Calculated properties

Task: estimate the DFT-HSE06 result for BaGeF6 (space group R-3m) (remark: or more).
Answer: least vertical distance from the electrons' band to the next, near its edge, in HSE06 3 eV

Task: estimate the DFT-HSE06 result for Sr4Bi2Te (space group I-42d) (carriers: both).
Answer: least vertical distance from the electrons' band to the next, near its edge, in HSE06 0.26 eV, least vertical distance from the electrons' band to the next, near its edge, in HSE06, up to 5 eV 0.26 eV, hole mass in HSE06, in the lightest direction 0.21 mₑ, hole mass in HSE06, in the heaviest direction 0.54 mₑ, density-of-states mass of the holes in HSE06 0.24 mₑ and assured density-of-states mass of the holes in HSE06 0.24 mₑ

Q: What does DFT-HSE06 give for Sn3PbO8 (space group No. 3) (carriers: both) (remark: or more)?
A: The least vertical distance from the electrons' band to the next, near its edge, in HSE06 is 3 eV.

Q: What does DFT-HSE06 give for Sr2CdP2 (space group Cmc21) (carriers: both)?
A: The least vertical distance from the electrons' band to the next, near its edge, in HSE06 is 0.66 eV, the least vertical distance from the electrons' band to the next, near its edge, in HSE06, up to 5 eV is 0.66 eV, the hole mass in HSE06, in the lightest direction is 0.27 mₑ, the hole mass in HSE06, in the heaviest direction is 1.66 mₑ, the density-of-states mass of the holes in HSE06 is 0.65 mₑ and the assured density-of-states mass of the holes in HSE06 is 0.65 mₑ.

Task: estimate the DFT-HSE06 result for AgPbF3 (space group Pnma) (carriers: both).
Answer: least vertical distance from the electrons' band to the next, near its edge, in HSE06 0.70 eV, least vertical distance from the electrons' band to the next, near its edge, in HSE06, up to 5 eV 0.70 eV, hole mass in HSE06, in the lightest direction 0.87 mₑ, hole mass in HSE06, in the heaviest direction 1.49 mₑ, density-of-states mass of the holes in HSE06 1.01 mₑ and assured density-of-states mass of the holes in HSE06 1.01 mₑ

Task: estimate the DFT-HSE06 result for Ga2S3 (space group No. 166) (remark: or more).
Answer: least vertical distance from the electrons' band to the next, near its edge, in HSE06 3 eV

Q: What does DFT-HSE06 give for AlScCO (space group No. 156) (remark: or more)?
A: The least vertical distance from the electrons' band to the next, near its edge, in HSE06 is 3 eV.

Q: What does DFT-HSE06 give for GaZnON (space group No. 156) (remark: or more)?
A: The least vertical distance from the electrons' band to the next, near its edge, in HSE06 is 3 eV.